With PBEsol, we obtain for a neutral Sb-on-Ga antisite (next to 1 As and 3 Sb) in Ga2AsSb (P3m1) (36-atom cell) (remark: doubtful: the moment doesn't fit the electron count, so bands are partly filled on this k-mesh) a net spin magnetic moment per cell of 0.879 μB and a largest on-site spin moment of 0.064 μB.
With LDA, we obtain for a neutral missing selenium atom (v_Se) in a sheet of HfSSe (cell size N_atoms = 36) (remark: doubtful) a net spin magnetic moment per cell of 0.000 μB.
With SCAN, we obtain for a neutral Li interstitial in wurtzite MgTe (P63mc) (36-atom cell) a net spin magnetic moment per cell of 0.957 μB and a largest on-site spin moment of 0.077 μB.
Calculations on a bismuth atom occupying a silicon lattice site (Bi_Si) in Mg2TiSiO6 (#146) (substituted fraction x = 1/4) with r2SCAN yield a net spin magnetic moment per cell of 1 μB and a largest on-site spin moment of 0.143 μB.